First-principles data

Calculations on AlCrGeSe5 [P-1] with PET-OMat, harmonic, on a structure that the potential relaxed and DFT didn't yield a MLIP-predicted lowest ω_opt(Γ) (< 0 if imaginary) of 21 1/cm, a highest zone-centre mode wavenumber from an ML force field neglecting LO/TO splitting of 403 1/cm, a lowest phonon frequency at cell-doubling wavevectors from a machine-learning potential (negative if imaginary) of -3 1/cm and a highest phonon frequency from a machine-learned interatomic potential of 403 1/cm.
With PET-OMat, harmonic, on a structure that the potential relaxed and DFT didn't, we obtain for TaCo2As3 [P-6m2] a MLIP-predicted lowest ω_opt(Γ) (< 0 if imaginary) of 115 1/cm, a highest zone-centre mode wavenumber from an ML force field neglecting LO/TO splitting of 239 1/cm, a lowest phonon frequency at cell-doubling wavevectors from a machine-learning potential (negative if imaginary) of 43 1/cm, a most negative phonon frequency (MLIP, 0 if no imaginary modes) of 0 1/cm, a highest phonon frequency from a machine-learned interatomic potential of 263 1/cm and an average phonon frequency from a machine-learning interatomic potential of 162 1/cm.
Calculations on Ti2SnO4 [Pmma] with PET-OMat, harmonic, on a structure that the potential relaxed and DFT didn't yield a MLIP-predicted lowest ω_opt(Γ) (< 0 if imaginary) of -90 1/cm, a highest zone-centre mode wavenumber from an ML force field neglecting LO/TO splitting of 828 1/cm, a lowest phonon frequency at cell-doubling wavevectors from a machine-learning potential (negative if imaginary) of -90 1/cm, a most negative phonon frequency (MLIP, 0 if no imaginary modes) of -90 1/cm and a highest phonon frequency from a machine-learned interatomic potential of 839 1/cm.
With PET-MAD, harmonic, on a structure that the potential relaxed and DFT didn't, we obtain for Y2BiO5 [P-1] a MLIP-predicted lowest ω_opt(Γ) (< 0 if imaginary) of 65 1/cm, a highest zone-centre mode wavenumber from an ML force field neglecting LO/TO splitting of 644 1/cm, a lowest phonon frequency at cell-doubling wavevectors from a machine-learning potential (negative if imaginary) of 42 1/cm, a most negative phonon frequency (MLIP, 0 if no imaginary modes) of 0 1/cm, a highest phonon frequency from a machine-learned interatomic potential of 650 1/cm and an average phonon frequency from a machine-learning interatomic potential of 305 1/cm.
Calculations on BaCr2RuO6 [Cmcm] with PET-OMat, harmonic, on a structure that the potential relaxed and DFT didn't yield a MLIP-predicted lowest ω_opt(Γ) (< 0 if imaginary) of 45 1/cm, a highest zone-centre mode wavenumber from an ML force field neglecting LO/TO splitting of 585 1/cm, a lowest phonon frequency at cell-doubling wavevectors from a machine-learning potential (negative if imaginary) of 28 1/cm, a most negative phonon frequency (MLIP, 0 if no imaginary modes) of 0 1/cm, a highest phonon frequency from a machine-learned interatomic potential of 606 1/cm and an average phonon frequency from a machine-learning interatomic potential of 343 1/cm.
Calculations on CoPd2ZrO6 [C2/m] with PET-OMat, harmonic, on a structure that the potential relaxed and DFT didn't yield a MLIP-predicted lowest ω_opt(Γ) (< 0 if imaginary) of 65 1/cm, a highest zone-centre mode wavenumber from an ML force field neglecting LO/TO splitting of 732 1/cm, a lowest phonon frequency at cell-doubling wavevectors from a machine-learning potential (negative if imaginary) of 39 1/cm, a most negative phonon frequency (MLIP, 0 if no imaginary modes) of 0 1/cm, a highest phonon frequency from a machine-learned interatomic potential of 757 1/cm and an average phonon frequency from a machine-learning interatomic potential of 338 1/cm.
Calculations on SrAgNbO4 [C2/c] with PET-MAD, harmonic, on a structure that the potential relaxed and DFT didn't yield a MLIP-predicted lowest ω_opt(Γ) (< 0 if imaginary) of 48 1/cm, a highest zone-centre mode wavenumber from an ML force field neglecting LO/TO splitting of 818 1/cm, a lowest phonon frequency at cell-doubling wavevectors from a machine-learning potential (negative if imaginary) of 26 1/cm, a most negative phonon frequency (MLIP, 0 if no imaginary modes) of 0 1/cm, a highest phonon frequency from a machine-learned interatomic potential of 836 1/cm and an average phonon frequency from a machine-learning interatomic potential of 303 1/cm.
With PET-OMat, harmonic, on a structure that the potential relaxed and DFT didn't, we obtain for Sr2FeAuS4 [Pmm2] a MLIP-predicted lowest ω_opt(Γ) (< 0 if imaginary) of 14 1/cm, a highest zone-centre mode wavenumber from an ML force field neglecting LO/TO splitting of 366 1/cm, a lowest phonon frequency at cell-doubling wavevectors from a machine-learning potential (negative if imaginary) of 11 1/cm, a most negative phonon frequency (MLIP, 0 if no imaginary modes) of 0 1/cm, a highest phonon frequency from a machine-learned interatomic potential of 367 1/cm and an average phonon frequency from a machine-learning interatomic potential of 167 1/cm.
With PET-MAD, harmonic, on a structure that the potential relaxed and DFT didn't, we obtain for Nb7C2 [Pmn21] a MLIP-predicted lowest ω_opt(Γ) (< 0 if imaginary) of 11 1/cm, a highest zone-centre mode wavenumber from an ML force field neglecting LO/TO splitting of 646 1/cm, a lowest phonon frequency at cell-doubling wavevectors from a machine-learning potential (negative if imaginary) of 5 1/cm, a most negative phonon frequency (MLIP, 0 if no imaginary modes) of 0 1/cm, a highest phonon frequency from a machine-learned interatomic potential of 651 1/cm and an average phonon frequency from a machine-learning interatomic potential of 254 1/cm.
With PET-MAD, harmonic, on a structure that the potential relaxed and DFT didn't, we obtain for Mo3PN4 [Pnma] a MLIP-predicted lowest ω_opt(Γ) (< 0 if imaginary) of 47 1/cm, a highest zone-centre mode wavenumber from an ML force field neglecting LO/TO splitting of 870 1/cm, a lowest phonon frequency at cell-doubling wavevectors from a machine-learning potential (negative if imaginary) of 27 1/cm, a most negative phonon frequency (MLIP, 0 if no imaginary modes) of 0 1/cm, a highest phonon frequency from a machine-learned interatomic potential of 870 1/cm and an average phonon frequency from a machine-learning interatomic potential of 408 1/cm.
Calculations on VAg2As2 [C2/m] with PET-OMat, harmonic, on a structure that the potential relaxed and DFT didn't yield a MLIP-predicted lowest ω_opt(Γ) (< 0 if imaginary) of 8 1/cm, a highest zone-centre mode wavenumber from an ML force field neglecting LO/TO splitting of 321 1/cm, a lowest phonon frequency at cell-doubling wavevectors from a machine-learning potential (negative if imaginary) of -22 1/cm, a most negative phonon frequency (MLIP, 0 if no imaginary modes) of -22 1/cm and a highest phonon frequency from a machine-learned interatomic potential of 321 1/cm.
Calculations on Cu2CoSe3 [P321] with PET-MAD, harmonic, on a structure that the potential relaxed and DFT didn't yield a MLIP-predicted lowest ω_opt(Γ) (< 0 if imaginary) of -34 1/cm, a highest zone-centre mode wavenumber from an ML force field neglecting LO/TO splitting of 297 1/cm, a lowest phonon frequency at cell-doubling wavevectors from a machine-learning potential (negative if imaginary) of -34 1/cm, a most negative phonon frequency (MLIP, 0 if no imaginary modes) of -34 1/cm and a highest phonon frequency from a machine-learned interatomic potential of 297 1/cm.